formula & space group & system & theory & remark & result \\
\hline
wurtzite GaN & P6_3mc & Sc incorporated on the Ga sublattice neighboring Sc incorporated on the Ga sublattice, charge 0, atom: N with 2 Ga at 1.93 Å and 2 Sc at 2.05 to 2.06 Å, 2.0 Å from the defect & r2SCAN ΔSCF & such values missed their lab check & N 1s core-level shift (CLS) referenced to the ideal bulk crystal -0.69 eV; initial-state N 1s binding-energy shift with respect to the pristine crystal -0.74 eV; ΔE_B(N 1s) due to final-state effects (vs. the pristine host) 0.05 eV \\
amorphous 2:1:2 indium-gallium-zinc oxide & - & Zn atom (bonded to 4 O; 2.82 Å from the defect) at interstitial H (charge -1; as H on metal; nearest metals In at 1.8 Å, Zn at 1.9 Å, Ga at 2.7 Å, Zn at 2.8 Å and In at 3.6 Å) & r²SCAN & such values missed their lab check; a learned potential made the glass; usually not the lowest form at this charge; includes a lasting rearrangement of the glass; the sign means little, as η is near 1 & ⁶⁷Zn NMR quadrupolar coupling parameter C_Q 21.6 MHz; EFG tensor asymmetry 0.91 \\
gas-phase silylation Ir(hfac)(CO)2 + SiH4 → Ir(SiH3)(CO)2 + Hhfac & - & Hhfac: hexafluoroacetylacetone (enol), hfac: hexafluoroacetylacetonate & ωB97M-V//ωB97X-D3(BJ) & not checked against measurements & enthalpy change at 298 K from the separated reactants to the singlet activated complex of step 2 of 2 76.9 kJ mol⁻¹ \\
W(110) (clean surface) & - & C atom (in C5H15N2Si; bonded to 3 H and N; one of 4 alike) of reacted SiMe2(NMe2)2 (split into C5H15N2Si (on W) and CH3 (on W)), adsorbate coverage of 0.88 per nm² & r2SCAN ΔSCF on r2SCAN+rVV10 geometries & not checked against measurements; other products may be lower; the hole is probably overscreened in this small cell; a charge-transfer final state, so the main line may lie higher & work-function-corrected C 1s BE shift (adsorbate-free surface Φ added) relative to C bonded to 3 H and N in gas-phase Me2Si(NMe2)2 -0.04 eV \\